Computed values

| Crystal | System | Functional | Remark | Result |
|---|---|---|---|---|
| thermal (plasma-free) ALD of Mo on Mo(110), Mo(C6H6)(CO)3 + O2 chemistry | doses: 10 Pa for 2 s then 100 Pa for 10 s, with 5 s purges | a mean-field microkinetic model on r²SCAN+rVV10//rev-vdW-DF2 (worse than guessing on published processes) | this model missed its lab check; the model has no sink for the precursor's carbon, so any that stays limits growth; saturation is unsure, as dense layers rebuild the surface; no growth of Mo, with solid MoO2 favoured; that may be false, as this functional puts deposition too far uphill; the precursor alone deposits more if its residues can form a compound; the lack of growth may be false, as a ligand can't leave in the model; a gap in growth may be false, as a full layer can jam in the model | net Mo growth per cycle (300 °C) 0.00 atoms/nm² |
| thermal ALD of MoSi2 on Si-terminated tetragonal MoSi2(112) from Mo(N(CH3)2)4, then SiH4, then H2 | doses: 10 Pa for 2 s then 100 Pa for 10 s then 100 Pa for 10 s, with 5 s purges | a mean-field microkinetic model on rev-vdW-DF2 (worse than guessing on published processes) | this model missed its lab check; growth from the precursor alone may be false; the model has no sink for the precursor's carbon, so any that stays limits growth; unlimited, CVD-like growth from an endless supply of gas, off the film's composition, with solid Mo2C favoured | net Mo growth per cycle (300 °C) 150 atoms/nm²; net Si growth per cycle (300 °C) 53 atoms/nm²; net Mo growth per cycle (400 °C) 2700 atoms/nm²; net Si growth per cycle (400 °C) 330 atoms/nm² |
| Mo(N(CH3)2)4/purge/SiH3Cl/purge thermal ALD process for Mo3Si on Mo3Si(110) (Si termination) | doses: 10 Pa for 2 s then 100 Pa for 10 s, with 5 s purges | a mean-field microkinetic model on r²SCAN+rVV10//rev-vdW-DF2 (worse than guessing on published processes) | this model missed its lab check; growth from the precursor alone may be false; the model has no sink for the precursor's carbon, so any that stays limits growth; some by-products' volatility is assumed; saturation is unsure, as dense layers rebuild the surface; self-limited growth, off the film's composition, with solid C favoured; the precursor alone deposits more if its residues can form a compound; growth that counts as self-limited may still rise with the dose | net Mo growth per cycle (300 °C) 2.0 atoms/nm²; net Si growth per cycle (300 °C) 4.0 atoms/nm²; net Mo growth per cycle (400 °C) 0.91 atoms/nm²; net Si growth per cycle (400 °C) 1.8 atoms/nm² |